Within SevenNet-l3i5 (machine-learned potential), AgHg₂GaS₄ (Pmn2₁) (remark: without LO-TO splitting) is found to have a highest optical phonon frequency at Γ of 314 1/cm.
Na4Ga4SSe7 (P3m1) was studied in PET-OMat-S (machine-learned potential) (remark: doubtful: it includes the strain energy of another functional's geometry), where its ΔE_f equals -0.16 eV atom⁻¹.
MnFeGa (P6₃/mmc) was studied in GGA-PBEsol, where its ΔE_f equals -0.01 eV atom⁻¹.
Within PET-MAD-S 1.6 (machine-learned potential), ZrTa₂Nb₃N₆ (Cm) (+1.5% uniaxial deformation along [001]) is found to have an atomic volume of 11.0 Å3/atom.
Within r²SCAN, rock-salt BaSe (Fm-3m) is found to have a computed E_g^dir of 2.592 eV. Measurements on it find a smallest direct gap of 3.66 eV (NaCl structure, 2 K, at X).
W₃MoS₈ (P6̄m2) (P = 1.5 GPa) was studied in r²SCAN, where its hole conductivity effective mass (directional harmonic mean) equals 0.596 mₑ.
ScGaO₃ (R32) was studied in revPBE (remark: without LO-TO splitting), where its highest optical phonon frequency at Γ equals 617 1/cm.
anatase-type ZrO2 (I41/amd) was studied in GGA-PBE, where its ε_s equals 16.8. Experiment gives ZrO2 (phase not stated) a static permittivity of 24.
CaCu₂O₂ (I4₁/amd) was studied in SevenNet-l3i5 (machine-learned potential), where its atomic volume equals 13.5 Å3/atom.
Within GGA-PBEsol, CdInScO4 (R3m) (remark: doubtful) is found to have a hole conductivity effective mass (directional harmonic mean) of 2.120 mₑ.
Within PET-OMAD-S (machine-learned potential), CdZnSSe (P3m1) (remark: without LO-TO splitting) is found to have a highest optical phonon frequency at Γ of 317 1/cm.
Pb₂SeTe (Pm) (biaxially strained by -3% in the (010) plane) was studied in r²SCAN, where its effective mass of electrons equals 0.16 mₑ.